Crystal; Symmetry; System; Functional; Density of states within about 0.2 eV of the Fermi level [states/eV per atom]
orthorhombic Mo-Rh-Ni compound Mo2RhNi; Pmmm, #47; (110) surface plane, film 11.0 angstroms in thickness; vdW-DF-cx; 1.059
orthorhombic Li-La-Sn compound LiLaSn2; Cmcm, #63; (100) surface plane, film 11.3 angstroms in thickness; HSE06; 0.346
BaMgAu2; -; (11-20) film, about 14 Å thick (on the ordered crystal's own axes); r2SCAN; 0.520
monoclinic IrPtGe2 (iridium platinum germanide); P21/m, #11; (010) surface plane, film 3.7 angstroms in thickness; PBEsol; 0.691